First-principles data

When the reaction MoF6 → MoF5* + F* on Ru(0001), with a full layer of H in fcc hollows (1.01 nm² cell) is calculated with r2SCAN+rVV10 (remark: the saddle may be that of another motion), the Bader charge of the reacting Ru atom at the transition state is 0.30 e, the Bader charge of the reacting Mo atom at the transition state is 2.81 e and the Bader charge of the reacting F atom at the transition state is -0.65 e.